Computed values

Within optB88-vdW//rev-vdW-DF2, Al(CH3)3* on Ru(0001) bearing 3.1 pre-adsorbed N,N′-dimethylacetamidinate (Me-amd) ligands per nm² (1.59 nm² cell, Me-amd: N,N'-dimethylacetamidinate) (remark: the same calculation in rev-vdW-DF2 missed its lab check on clean surfaces; a pose with a barely broken bond is lower; an adsorbed state may be short-lived; it may split as it lands; the clean surface's cell may differ in width; it binds differently on the clean surface) is found to have a change in adsorption energy relative to the clean surface (positive = weaker binding) of 1.09 eV.
Within RPBE//rev-vdW-DF2, IrCl3 on CO-precovered Ir(111) (7.8 CO/nm²) (surface cell area 1.03 nm²) (remark: the same calculation in rev-vdW-DF2 missed its lab check on clean surfaces; the layer rearranges into a higher form than its reference, and a lower one may exist; it may split as it lands) is found to have a change in adsorption energy relative to the clean surface (positive = weaker binding) of 2.28 eV.
Within optB88-vdW//rev-vdW-DF2, a SiH2CH3 surface species on the mixed Co–Si termination of CoSi(100) with cyclopentadienyl (Cp) preadsorbed at an areal density of 1.9 nm⁻² (surface cell area 1.56 nm²) (remark: the same calculation in rev-vdW-DF2 missed its lab check on clean surfaces; the clean surface's cell may differ in width) is found to have a change in adsorption energy relative to the clean surface (positive = weaker binding) of -0.09 eV.
MoH2Cp2 adsorbed on Mo(110) precovered with 11.4 H per nm² (surface cell area 1.75 nm²) was studied in optB88-vdW//rev-vdW-DF2 (remark: the same calculation in rev-vdW-DF2 missed its lab check on clean surfaces; an adsorbate's ring lies on the surface, and has nearly left its metal; an adsorbed state may be short-lived; it may split as it lands), where its change in adsorption energy relative to the clean surface (positive = weaker binding) equals 1.07 eV.